DFT results

* the aqueous oxidation of the Ge-Te bond of GeH2(OH)-TeGeH3 (a cluster model of GeTe) by Br2, 3 further explicit waters, etchant at 1 mol/L, multistep oxidation: ωB97M-V/SMD//B3LYP-D4 (remark: this method missed its lab check; rough, as its top isn't a saddle) Gibbs energy barrier at 25 °C (largest rise from the reactants or any minimum reached first) 42.5 kJ/mol, log10 of the Eyring rate per bond in s⁻¹ (25 °C, 1 mol/L of etchant) 5.3
* wz-GaN with a cation-site Y concentration of 4.17%, unstressed, disorder represented by a single Ga46Y2N48 quasirandom cell: HSE06 on r2SCAN+rVV10 geometries (remark: this method missed its lab check) theoretical band gap (counting any defect levels) 3.26 eV
* C interstitial solute at the 70° (10 -6 -4 1)/(8 -6 -2 -9) asymmetric GB in hcp-Ru, 94 sites prescreened with a machine-learned potential, this one at rank 19 from the most stable, 0.99 solute atoms per square nanometre: PBEsol + Landauer transport (remark: the same calculation in r2SCAN missed its lab check on pure metals' clean boundaries) specific resistance added to the clean boundary's 0.078 fΩ m², specific resistance 0.841 fΩ m², mean electron reflection probability (incident from the (10 -6 -4 1) grain) 54.1 %, mean electron reflection probability (incident from the (8 -6 -2 -9) grain) 59.7 %, Landauer conductance per area 0.6769 ×10¹⁵ S/m²
* RhAl(001)/BaTiO3(001)/RhAl(001) capacitor (P4mm film, Rh-terminated electrodes) under short-circuit boundary conditions, 16 cation planes thick, ending in TiO2 below and BaO above, CsCl-type RhAl strained to fit the film, abrupt single-domain model, polarized toward the top interface: PBEsol on r2SCAN+rVV10 geometries (remark: not checked against measurements; the electrode is strained by up to 5.7%; a band edge may be pinned at the Fermi level) out-of-plane electric field in the film (negative if it opposes the polarization) 0.6 MV/cm
* clean (100)-oriented TiN surface, bis(tert-butylimido)bis(dimethylamido)molybdenum adsorbed on a full inhibitor layer of butanethiol (bound by BuSH → C4H9S* + ½ H2; 5.6 per nm²), 1.78 nm² slab cell, gas phase at 10 Pa: transition-state theory on optB88-vdW//r2SCAN+rVV10 (remark: not checked against measurements; the reference layer relaxed to a lower form; with estimated vibrations) log10 of the equilibrium fractional coverage by the intact molecule, ignoring reactions (250 °C) -8.8
* P21/c monoclinic phase of Hf0.5Zr0.5O2 with Ga dopants on 6.25% of cation sites and Ta co-dopants on 6.25%, unstressed, disorder represented by a single Hf14Zr14Ga2Ta2O64 quasirandom cell: HSE06 on r2SCAN+rVV10 geometries (remark: not checked against measurements) theoretical band gap (counting any defect levels) 5.12 eV
* bare Rh(111), N atom (bonded to 2 C and Si, and to Rh of the surface; one of 2 alike) of intact adsorbed SiMe2(NMe2)2, coverage 1.01 per nm²: r2SCAN ΔSCF on r2SCAN+rVV10 geometries (remark: its lab check passed, but had no case like this) core-level N 1s binding energy (from the Fermi level, calibrated to one measured line) 399.65 eV
* CH3N(ads) on CoSi2(111) with Si termination and a precoverage of 13.5 Si/nm², in-plane cell area 1.12 nm²: r2SCAN+rVV10//rev-vdW-DF2 (remark: the same calculation in rev-vdW-DF2 missed its lab check on clean surfaces; the surface itself rearranges) formation energy (against CH4(g), NH3(g) and H2(g)) 0.13 eV, change in adsorption energy from the clean surface (positive if weaker) -1.07 eV